Computed values

Crystal & Space group & Method & Remark & E_form [eV per atom] \\
\hline
rhombohedral Co4VMg3 & R-3m & RPA@r²SCAN & - & 0.12 \\
monoclinic Sn4Au3 & C2/m & hybrid DFT (HSE06) & doubtful: it includes the strain energy of another functional's geometry & -0.10 \\